DFT results

rhombohedral CaMgO₆Sn₂ in R3̄ was studied in r2SCAN meta-GGA, where its enthalpy of formation equals -2.39 eV atom⁻¹.
trigonal BaCu₂KP₂ in P3̄m1 was studied in r²SCAN+rVV10, where its volumetric mass density equals 4.48 g/cm3, its energy above the convex hull of competing phases equals 40 meV/atom, its cohesive energy per atom equals 3.70 eV atom⁻¹ and its density of states at the Fermi energy equals 0.22 per eV per atom.